DFT results

At the B3LYP-D4/C-PCM level, the Zn(OH)(H₂O)₂-SeH ZnSe cluster at the second transition state of aqueous H₂O₂ oxidation of its Zn-Se bond (3 further explicit waters, etchant at 1 mol/L, multistep oxidation; at this point: Se-O forms, Zn-Se breaks, O-O breaks and H transfer) shows a Zn–Se distance to the leaving group of 2.575 Å and an imaginary frequency magnitude of 465 cm-1.